formula & space group & case & theory & result \\
\hline
copper zinc gallium telluride CuZn2GaTe4 & I-42m, no. 121 & - & M06-2X & theoretical Eg (direct) 4.406 eV \\
lanthanum tin germanide La3Sn4Ge2 & C2/m, no. 12 & in the La3Al4Ge2 lattice & PBEsol & density of states within about 0.2 eV of the Fermi energy 0.609 states/eV per atom \\
Pd4InGa5 intermetallic & Cm, no. 8 & [010], [100] shear strain component = +4.5% & r2SCAN & avg. NN distance rNN 2.566 Å; distance from gallium to the closest atom in its first coordination shell 2.527 Å; largest Ga–ligand distance in the first coordination shell 3.172 Å \\
PdNi2 & P-3m1 & - & PBEsol & softest optical mode frequency at q = 0 (negative if unstable) 99.51 cm-1 \\
La2Bi2In2O & I4/mmm & - & HSE06 & K0 39 GPa \\
manganese mercury selenide MnHg3Se4 & P-43m, no. 215 & - & PBEsol & density of states within about 0.2 eV of the Fermi energy 0.063 states/eV per atom; spin polarization around the Fermi energy 62.92 %; G_Hill 13.57 GPa; aggregate Young's modulus Y (VRH) 37.49 GPa; second-order elastic constant C11 62.95 GPa; second-order elastic constant C12 47.74 GPa \\
palladium silver copper oxide PdAgCuO4 & Imma, no. 74 & +1% isotropic strain within the (001) plane & MACE-MPA-0 (machine-learned potential) & mean atomic volume 12.5 Å3/atom \\
Al3MoC4 & R-3m & - & r2SCAN & second-order elastic constant C33 445.6 GPa; second-order elastic constant C44 98.42 GPa; Poisson's ratio νH in the Hill approximation 0.298; polycrystalline longitudinal elastic wave velocity vl 8.842 km s⁻¹; transverse wave speed cT in a polycrystalline solid 4.744 km s⁻¹; θD from the mean sound velocity 737.9 K \\